When the (100) surface of Rh3Pd (space group I4/mmm) (5.7 Å film) is calculated with MACE-MPA-0 (machine-learned potential), the specific surface energy is 2.0 J/m2.
We ran rVV10 on NbTe6Ti2 (space group C2/m, #12) and found that its electronic DOS in a window of about ±0.4 eV centered on the Fermi energy is 0.634 states/eV per atom, its arithmetic mean of the Voigt and Reuss shear moduli is 14.33 GPa, its VRH-averaged elastic modulus E is 37.34 GPa, its ω_max(Γ) of the simulation cell is 247.7 cm-1 and its Hill-averaged Poisson ratio is 0.303.
We ran r²SCAN+rVV10 on a neutral V_{Sc} center in As5Sc4Ti (space group I4/m, #87) (supercell of 40 atoms) and found that its electronic DOS in a window of about ±0.4 eV centered on the Fermi energy is 0.223 states/eV per atom.
When a neutral V_{Bi} center in AlBiCd2O6 (space group R3, #146) (supercell of 40 atoms) is calculated with GW (G0W0 from HSE06) (remark: doubtful), the computed largest spacing between adjacent energy levels near the Fermi level is 1.334 eV and the computed ε(lowest unoccupied) − ε(highest occupied) is 1.334 eV.
We ran LDA on TaNbSe8ICl (space group P1) (remark: doubtful: it includes the strain energy of another functional's geometry) and found that its enthalpy of mixing ΔH_mix from the P1 end members Ta2Se8ICl and Nb2Se8ICl is -0.366 meV per atom.
We ran HSE06 on AlO3Si (space group P-31m, #162) and found that its C44 is 65.06 GPa, its Hill-averaged Poisson ratio is 0.256, its longitudinal wave velocity of the polycrystalline aggregate is 9.659 km s⁻¹, its transverse elastic wave velocity in the polycrystal is 5.529 km s⁻¹ and its θD from elastic constants is 829.3 K.
When the (100) surface of Li2TlMnBr6 (space group P-1) (5.2 Å film) is calculated with r2SCAN, the magnetic moment is 0.4 μ_B/atom.
When a neutral Si vacancy in SnGe2Si3N8 (space group R3m) (28-atom cell, from the pure elements) is calculated with PET-OMAD-S+D3(BJ) (machine-learned potential), the ΔEf is 10.5 eV.
We ran AM05 on a Li_{Zn} center (site 1 of 3) in La2MgSi3Zn4 (space group C222, #21) (substituted fraction x = 1/12) (remark: doubtful: it includes the strain energy of another functional's geometry) and found that its ΔE_sub is -0.4 eV.
When a Cr_{Ni} center in B2 nickel monoaluminide (space group Pm-3m, #221) (Cr doping level: 6.25%) is calculated with r²SCAN+SOC, the electronic DOS in a window of about ±0.4 eV centered on the Fermi energy is 0.471 states/eV per atom, the total spin magnetic moment of the cell is 3.277 Bohr magnetons, the max. atomic spin moment ms is 2.858 Bohr magnetons and the magnitude of the largest atomic orbital magnetic moment is 0.013 Bohr magnetons.
When a (100) film of PdAg4Sn (about 9 Å thick (on the ordered crystal's own axes)) is calculated with TM (remark: doubtful), the electronic DOS in a window of about ±0.2 eV centered on the Fermi energy is 0.244 states/eV per atom.
We ran PBEsol on CdInPSe (space group R3m, #160) and found that its directionally averaged hole effective mass (harmonic mean) is 0.113 m0, its arithmetic mean of the Voigt and Reuss shear moduli is 23.25 GPa, its VRH-averaged elastic modulus E is 61.64 GPa, its C11 is 95.27 GPa and its C12 is 42.03 GPa.
When the Ag2W5 (110) surface (space group C2/m, #12) (13.1 Å thin film) is calculated with HISS, the electronic DOS in a window of about ±0.2 eV centered on the Fermi energy is 0.500 states/eV per atom.
When a (110) film of HfAuAg (about 8 Å thick, with Cd for the outermost Ag) is calculated with HISS, the E_vac − EF is 4.6 eV.
We ran HSE06 on Al4AsGa3InSb7 (space group P1, #1) and found that its mean interatomic distance between antimony and its 4 nearest neighbouring atoms is 2.678 Å.
We ran r2SCAN on Li3Au8 (space group C2/m) and found that its electronic DOS in a window of about ±0.4 eV centered on the Fermi energy is 0.245 states/eV per atom.
We ran HSE06+D3(BJ) on a neutral V_{Pt} center (next to 4 Se and 2 Te) in a sheet of ordered PtSe1.5Te0.5 (supercell of 24 atoms) and found that its computed ε(lowest unoccupied) − ε(highest occupied) is 0.000 eV.
When MgCu4Sn-type LaMgNi4 is calculated with r2SCAN, the cell parameter a is 7.075 Å. As measured, it has a = 7.179 Å (MgCu4Sn type).
When GaInSSe (space group R3m, #160) is calculated with rVV10, the computed ε(lowest unoccupied) − ε(highest occupied) is 0.144 eV.
When the PdSSn (001) surface (space group P213, #198) (9.2 Å thin film) is calculated with PBEsol, the ionization energy is 5.0 eV.
When a Sr_{Cs} center (site 2 of 3) in ordered Cs1.5K0.5S (space group P-4m2, #115) (substituted fraction x = 1/12) is calculated with r2SCAN (remark: doubtful), the total spin magnetic moment of the cell is 0.108 Bohr magnetons and the max. atomic spin moment ms is 0.006 Bohr magnetons.
When the (100) surface of La3Zn2Ga (space group Cmmm) (7.8 Å film) is calculated with PBEsol, the E_vac − EF is 3.2 eV.
We ran r²SCAN+rVV10 on Ge2S3Sb (space group P21/m, #11) and found that its mean interlayer d-spacing is 6.089 Å.
We ran HSE06 on scandium dioxide (space group C2/m, #12) and found that its computed band-gap energy is 5.3 eV.
We ran r²SCAN+SOC on a neutral C vacancy (next to 6 Ti) in HfTi4C2N3 (space group R3m) (40-atom cell) and found that its electronic DOS in a window of about ±0.4 eV centered on the Fermi energy is 0.331 states/eV per atom.
We ran vdW-DF2 on Lu3NiRu2 (space group P4/mmm, #123) and found that its computed band-gap energy is 0.0 eV.
When the GeMnNi4 (100) surface (space group C2/m, #12) (3.7 Å thin film) is calculated with HSEsol (remark: doubtful), the E_vac − EF is 3.9 eV.
We ran HSE06 on strontium iron niobate (space group P21/c, #14) (remark: not the ground state) and found that its max. atomic spin moment ms is 4.189 Bohr magnetons.
We ran r²SCAN+SOC on the (001) surface of Nb3WMo8 (space group Immm) (14.2 Å film) and found that its electronic DOS in a window of about ±0.2 eV centered on the Fermi energy is 0.667 states/eV per atom.
When a neutral V_{Ca} center (next to 4 Ba, 6 Ca and 2 Sr) in Ba3Ca8Sr3 (space group P-1, #2) (28-atom cell, μi = μi(pure element)) is calculated with r²SCAN+rVV10, the ΔEf is 1.1 eV.
We ran r2SCAN on NbNiSi2Ta (space group Cm, #8) and found that its electronic DOS in a window of about ±0.4 eV centered on the Fermi energy is 0.288 states/eV per atom, its arithmetic mean of the Voigt and Reuss shear moduli is 139.9 GPa, its VRH-averaged elastic modulus E is 347.4 GPa, its enthalpy of mixing ΔH_mix from the Immm end members Nb2NiSi2 and Ta2NiSi2 is -1.473 meV per atom, its Hill-averaged Poisson ratio is 0.242 and its longitudinal wave velocity of the polycrystalline aggregate is 6.681 km s⁻¹.
When a neutral N vacancy (site 4 of 4) in Y6ScAlN8 (space group P2/m) (32-atom cell) is calculated with r2SCAN, the average outward displacement of the defect's nearest neighbors is 0.061 Å and the maximum atomic displacement in the host lattice is 0.318 Å.